Calculated properties

RPBE on rescaled r2SCAN geometries gives the Ti-Ti pair (Ti on Ir's site) in Ir in Fm-3m (108-site supercell, 2.86 Å apart, on lattice sites 2.72 Å apart, sharing 4 host neighbours) (remark: the same calculation in r2SCAN missed its lab check on indium's pairs in Cu and Ag; the interaction reaches far, so further shells and periodic images may matter) a binding energy E_b (positive values indicate an attractive interaction) of -0.441 eV.